Computed values

| Crystal | Symmetry | Case | Method | Remark | Result |
|---|---|---|---|---|---|
| one Cu adatom on Cu(100) with substitutional Zr at x = 0.25 in the first atomic layer | - | - | PBEsol | the same calculation in r2SCAN+rVV10 missed its lab check on metal adatoms; the adatom is metastable, as it's lower once it enters or rearranges the surface; the adatom is partly embedded, or the surface buckles under it; the added element's arrangement is assumed | adatom adsorption energy, E_ads = E(slab+atom) − E(slab) − E(atom) -4.014 eV |
| nitrogen-on-oxygen substitutional defect in amorphous indium-gallium-zinc oxide (In:Ga:Zn molar ratio of 1:4:1) | - | at an O site with original Ga–O bond lengths of 1.80, 1.81 and 2.03 Å, EF at the CBM, referenced to ½N2 and ½O2 | HSE06 | a learned potential made the glass; not checked against measurements, and a related check on crystals missed; one site in one model; includes a lasting rearrangement of the glass | defect formation energy E^f[X^q] for q = +1 5.37 eV |
| pristine InP (110) facet | - | F atom (bonded to P of the surface) of reacted XeF2 (split into Xe (with no bond to the surface), F (on P) and F (on In)), coverage 0.68 × 10¹⁴ cm⁻² | r2SCAN+rVV10 | other products may be lower | length of the F-P bond to the substrate 1.62 Å; z coordinate relative to the highest non-hydrogen atom of the slab without adsorbate 0.9 Å |
| zinc telluride | - | Si_Te | DD-RSH-CAM | - | d_min(Si–Zn), q = 0 2.41 Å; silicon displacement from the lattice site in the 0 charge state 0.09 Å; d_min(Si–Zn), q = -1 2.35 Å; silicon displacement from the lattice site in the -1 charge state 0.10 Å; d_min(Si–Zn), q = -2 2.33 Å; silicon displacement from the lattice site in the -2 charge state 0.03 Å |
| clean tungsten (110) surface | - | reaction Mo(CO)6 → Mo(CO)5* + CO* at a full inhibitor layer of bis(dimethylamino)dimethylsilane (bound by SiMe2(NMe2)2 → SiC4H12N* + C2H6N*; 1.3 per nm²), supercell area 1.48 nm², p_gas = 10 Pa | transition-state theory on rev-vdW-DF2//r2SCAN+rVV10 | not checked against measurements; from a constrained structure, not a true saddle; other bonds change too; the inhibitors move aside, over an unknown barrier; the rate leaves out the wait in a deeper state, so may be far too fast; the top may be a constrained point on the way into the layer; with estimated vibrations | log10(r_net / s⁻¹) per site at 150 °C, competing reactions neglected -3.5; log10(r_net / s⁻¹) per site at 250 °C, competing reactions neglected -3.3; log10(r_net / s⁻¹) per site at 350 °C, competing reactions neglected -3.1 |
| CCN* → CN* + C* on Si-terminated PtSi(011) (b < a < c setting) | - | - | optB88-vdW//rev-vdW-DF2 | the same calculation in rev-vdW-DF2 missed its lab check; the surface itself rearranges | transition-state energy relative to the adsorbed reactant 2.16 eV |
| pentatungsten trisilicide | No. 140 | exchange of a host W atom with a neighboring W vacancy, 2.47 Å hop between symmetry-equivalent W sites (Wyckoff 4b), jump vector (0, 0, -0.5) in fractional coordinates | r2SCAN | not checked against measurements | migration energy Em 3.00 eV |
| gaseous ZrCl2(OH)2 | - | name: dichlorodihydroxozirconium | ωB97X-D3(BJ) | - | center–ligand internuclear distance R(Zr–Cl) 2.355 Å; center–ligand internuclear distance R(Zr–O) 1.898 Å; chlorine–zirconium–chlorine angle 110 °; ∠Cl–Zr–O 109 °; oxygen–zirconium–oxygen angle 111 ° |
| fluorite-type NbH2 | Fm-3m | r2SCAN structure | LAK | - | vF (Fermi-surface average) 5.97 ×10⁵ m/s |
| SiMe3(NEt2) adsorbed on amorphous SiO2 with 4.1 OH per nm² | - | coverage 0.69 per nm², intact | HSE06-D3//r2SCAN+rVV10 | the same calculation in r2SCAN+rVV10 missed its lab check; one small patch, and a learned potential made the glass; the surface is metastable, as it has a lower form; at best metastable, as a reacted form is lower in r2SCAN+rVV10 | adsorption energy, negative when adsorption is favourable -1.12 eV |
| the gas-phase silylation IrCl3 + SiH4 → Ir(SiH3)Cl2 + HCl | - | - | ωB97M-V//ωB97X-D3(BJ) | - | Eckart tunnelling factor κ at 100 °C for the highest TS 1; Eckart tunnelling factor κ at 200 °C for the highest TS 1; Eckart tunnelling factor κ at 300 °C for the highest TS 1; Eckart tunnelling factor κ at 400 °C for the highest TS 1 |
| the reaction cyclo[C(CH2CH3)CH2CH2CH2CH2]* → cyclo[C(CH2CH3)CH2CH2CH2CH]* + H* on Rh(111) | - | - | RPBE//rev-vdW-DF2 | - | transition-state energy relative to the adsorbed reactant 0.22 eV |
| hydrogen interstitial defect in a-In-Zn-O, In/Zn = 1/2 | - | EF at CBM, ½H2 as reference state, 156-atom structure no. 1 | HISS | a learned potential made the glass; not checked against measurements | lowest defect formation energy over all sites, charge state +1 -0.70 eV; formation energy at the energetically preferred site for net charge -1, taking only the hydride form for the -1 state 0.60 eV |
| 4H-SiC | P63mc | O on C's site next to P on C's site, 4H polytype, charge +1, on the C site with 4 Si at 1.89 Å, atom: O with 2 Si at 1.68 to 1.69 Å, part of the defect | r2SCAN ΔSCF | such values missed their lab check | O 1s core-level binding energy shift relative to substitutional O on the C site in charge state +2 -2.28 eV; initial-state component of the O 1s XPS chemical shift, referenced to oxygen substituting for carbon in the +2 charge state -2.80 eV; final-state relaxation contribution to the O 1s BE shift (reference: O on the C sublattice at charge +2) 0.52 eV |
| β-gallium oxide | - | Te_O, at the O site with 3 Ga neighbors (average distance 1.91 Å), spin moment 0 μB in the +4 charge state and 1 μB in the +3 charge state | HSE06 | the same atoms are lower as another defect; a lower electronic state was found; one charge is never the lowest (negative U); one vibration describes it poorly; such values missed their lab check | Huang–Rhys factor in charge state +4, starting from the geometry of charge state +3 38; effective phonon energy ħΩ in charge state +4, along the +4/+3 configuration coordinate 46 meV; effective phonon energy ħΩ in charge state +3, along the +4/+3 configuration coordinate 34 meV |
| OH-terminated m-HfO2(-111) (terminal OH: 2.3 nm⁻², bridging OH: 2.3 nm⁻²) | - | surface Hf atom (bonded to 6 O, and to Cl of the adsorbate; 1.6 Å below the adsorbate-free surface's top heavy atom) beside the adsorbed product of the step O-H* + HfCp2Cl2 → O-Hf(C5H5)2Cl* + HCl, coverage 0.76 × 10¹⁴ cm⁻² | HSE06 ΔSCF on r2SCAN+rVV10 geometries | its lab check passed, but had no case like this; the product may have lower forms; less sure for a transition metal in a compound | Hf 4f7/2 core-level shift with respect to the substrate line 0.28 eV |